{"formula": "Cr1 Si2", "sg": "P6422", "case": "-1.2% strain applied along the [0001] axis", "experiment": "unstrained Cr1 Si2 (C40, P6222): band gap = 0.35 eV (single crystal)", "xc": "HSE", "theoretical VBM–CBM gap [eV]": 1.39}
{"formula": "Sn5Si6", "sg": "C2/c", "case": "at 2 GPa", "xc": "GGA-PBEsol", "lattice constant a [Å]": 8.962, "lattice parameter b [Å]": 8.624, "cell length c [Å]": 11.93, "mass per unit volume [g/cm^3]": 5.551, "average nearest-neighbor distance ⟨dNN⟩ [Å]": 2.569, "min. Sn–1NN distance [Å]": 2.718}
{"formula": "Al4 O8 Sn1", "sg": "C2/m", "case": "(001)-plane biaxial strain: +0.75%", "xc": "GGA-PBEsol", "cell volume per atom [Å^3/atom]": 10.7}
{"formula": "In4ClI3", "sg": "P3m1", "xc": "PBE+D3(BJ)", "E_f [eV/atom]": -0.63}
{"formula": "IrO2", "sg": "P42/mnm", "experiment": "formation enthalpy = -240.2 kJ/mol, or -0.8298 eV/atom", "xc": "GGA-PBE", "remark": "doubtful: it includes the strain energy of another functional's geometry", "E_f [eV/atom]": -0.78}
{"formula": "C1 Si1 V2", "sg": "R-3m", "xc": "GGA-PBEsol", "mass per unit volume [g/cm^3]": 5.245, "average nearest-neighbor distance ⟨dNN⟩ [Å]": 2.152, "lattice constant a [Å]": 2.863, "cell length c [Å]": 19.00, "mean distance d_avg of the 3 nearest atoms from the V site [Å]": 1.990}
{"formula": "zinc-blende ZnSe", "experiment": "band gap = 2.58 eV (sphalerite, at Γ)", "xc": "GW (G0W0 from PBEsol)", "theoretical min. direct gap [eV]": 2.277}
{"formula": "Lu2Sn2O7", "sg": "Fd-3m", "xc": "GGA-PBE", "remark": "doubtful: it includes the strain energy of another functional's geometry", "E_f [eV/atom]": -2.52}
{"formula": "CdZnSi2O6", "sg": "R3", "case": "+1% uniaxial strain along [1-100]", "xc": "GGA-PBEsol", "energy relative to the unstrained structure [meV/atom]": 0.806, "uniaxial stress σ (positive in tension) [GPa]": 2.871}
{"formula": "As3 S1 Se2", "sg": "P-3m1", "case": "15 GPa", "xc": "r²SCAN", "electronic density of states near the Fermi level (within about 0.2 eV) [states/eV per atom]": 0.422}
{"formula": "Mg2 Pb1 S1 Se2", "sg": "P-3m1", "xc": "GGA-PBE", "E_f [eV/atom]": -1.02}
{"formula": "CsTiICl2", "sg": "P4/mmm", "xc": "GGA-PBEsol", "electronic density of states near the Fermi level (within about 0.2 eV) [states/eV per atom]": 0.754, "degree of spin polarisation around EF [%]": 100, "highest spin moment of any atom [Bohr magnetons]": 1.556}